DFT results

SnIn4Sb2Se [Fmm2] by r2SCAN → unit-cell parameter a 9.169 Å, unit-cell parameter b 9.173 Å, lattice constant c 13.03 Å, D_calc 5.458 g/cm³, nearest-neighbor distance averaged over all atoms 2.800 Å
AlPtZr [P-62m] by r2SCAN → unit-cell parameter a 6.828 Å, lattice constant c 3.953 Å, D_calc 9.779 g/cm³, nearest-neighbor distance averaged over all atoms 2.680 Å, d_min(Al–first shell) 2.603 Å, longest center-to-vertex distance in the Al coordination polyhedron 3.158 Å
Ir2PtCoGe2Si6 [Pm], -2% biaxial strain in the (001) plane by r2SCAN → unit-cell parameter a 6.885 Å, unit-cell parameter b 3.863 Å, lattice constant c 7.236 Å, D_calc 8.747 g/cm³, nearest-neighbor distance averaged over all atoms 2.371 Å, d_min(Ge–first shell) 2.391 Å
Co4Y2Si3P [P4mm], -1% uniaxial strain along [110] by r2SCAN → unit-cell parameter a 3.849 Å, lattice constant c 9.579 Å, D_calc 6.188 g/cm³, nearest-neighbor distance averaged over all atoms 2.383 Å, d_min(P–first shell) 2.214 Å, longest center-to-vertex distance in the P coordination polyhedron 2.462 Å